amorphous Al₂O₃ surface bearing 7.2 OH groups per nm², reaction O-H* + HfCp2Me2 → O-Hf(C5H5)2Me* + CH4 (HfCp2Me2 = bis(cyclopentadienyl)dimethylhafnium), A = 1.11 nm² per cell by ωB97M-V//r²SCAN+rVV10 (remark: r2SCAN+rVV10 missed its lab check on barriers; includes a surface proton's move; one patch of a glass that a learned potential made; the slab has a lower form) → activation energy from the adsorbed state 0.43 eV
low-density a-InGaZnO₄ model with ρ = 4.75 g·cm⁻³, Zn atom (bonded to 4 O at 1.92 to 2.12 Å), quenched, defect-free, sample ID 4 by LAK on r²SCAN geometries (remark: such values missed their lab check; a learned potential made the glass) → zinc-67 quadrupolar coupling C_Q 33.1 MHz
bare Si(001)-2×1, band of the Si-C stretch of CH3 bonded to Si (mixed with the wag of SiH2 bonded to C and Ge; one mode per cell) at the reacting site after the step SiH3CH3(g) → SiH2CH3* + H* (at neighbouring atoms of two dimers in one row (bare Si and bare Ge)), in-plane cell area of 2.4 nm² by PBEsol (remark: the product may have lower forms) → harmonic vibrational wavenumber ν̃ 692 cm-1
Mn_4 cluster on monolayer WS₂, most stable configuration found, no reaction with the surface by HSE06+D3(BJ)//r²SCAN+rVV10 (remark: the same calculation in r2SCAN+rVV10 missed its lab check) → island binding energy per atom with respect to well-separated adatoms (> 0 if bound) 0.77 eV, average energy per atom needed to remove all atoms of the cluster from the surface to vacuum as free atoms 1.21 eV
atomic Rh adsorbed on Si-terminated MnP-type RhSi(011) (axes b < a < c) by r²SCAN+rVV10//rev-vdW-DF2 (remark: the same calculation in rev-vdW-DF2 missed its lab check) → formation energy referenced to solid Rh 0.77 eV
hydroxylated low-quartz SiO₂(0001) with 9.7 geminal Si-OH per nm², etch step (*O)2SiF(OH) + HCl(g) → (*O)SiClF(OH) + *OH (HCl breaking the Si-O back bond), surface area of 1.44 nm² per cell by ωB97M-V//r²SCAN+rVV10 with a CCSD(T) cluster correction (remark: not checked against measurements) → adsorption energy of the reactant in the initial state, negative when bound -0.21 eV, reaction energy relative to the separated reactants 0.86 eV
monoclinic HfO₂(001) hydroxylated to 7.6 bridged OH groups/nm², surface O atom (bonded to H and 2 Hf, and to Hf of the adsorbate; 0.3 Å above the adsorbate-free surface's top heavy atom) beside reacted Hf(NMe2)4 (turned into C8H25HfN4 (with H from the slab, on Hf and O)), surface concentration Γ = 0.95 nm⁻² by HSE06 ΔSCF on r²SCAN+rVV10 geometries (remark: its lab check passed, but had no case like this; other products may be lower) → O 1s binding energy (referenced to the vacuum level of the adsorbate-free surface, calibrated to one measured line) 536.87 eV, oxygen 1s core-electron binding energy shift (ΔCEBE) from the same level in the substrate 1.56 eV
gaseous SnBr, name: tin monobromide by binary-encounter-Bethe (BEB) theory on Hartree-Fock orbitals with an ωB97M-V threshold (remark: not checked against measurements) → total electron ionization (EI) cross-section maximum 9.09 Å², electron energy at the ionization cross section maximum 50 eV
m-zirconium dioxide, nitrogen interstitial, charge 0, spin 1/2, about C1 symmetry, nucleus: Zr with 7 O at 2.05 to 2.35 Å and 1 N at 2.74 Å, 2.74 Å from the atom with the most spin by HSE06 (remark: this charge is never the stable one; the isotropic part lacks core polarization) → ⁹¹Zr anisotropic hyperfine coupling constant b (A∥ = a + 2b) -0.68 MHz
W (space group Im-3m), Os on W's site at the 1/2⟨111⟩ screw dislocation, Burgers vector 1/2⟨111⟩, line along ⟨111⟩, one defect per 8.2 Å of line by RPBE on PBEsol geometries (remark: the same calculation in r2SCAN missed its lab check) → Eb to the dislocation, positive if attractive 0.62 eV
amorphous In-Ga-Zn oxide (In:Ga:Zn = 2:2:1), Ga atom (bonded to 5 O; 2.92 Å from the defect) at interstitial H (charge +1; as a hydroxyl; nearest metals In at 2.3 Å, Ga at 2.6 Å, In at 2.6 Å, In at 2.7 Å and Ga at 2.9 Å) by HSE06 on r²SCAN geometries (remark: such values missed their lab check; a learned potential made the glass) → ⁷¹Ga quadrupolar coupling constant C_Q 13.2 MHz
the reaction Al(C2H5)I* → AlI* + C2H5* on Al-terminated Al3Ta(110) by harmonic transition-state theory on RPBE//rev-vdW-DF2 (remark: the surface itself rearranges; the saddle has no imaginary mode on a rigid slab) → log10 of the reverse rate coefficient in s⁻¹ per surface site at 300 °C, for unit coverages of the reacting species 10.3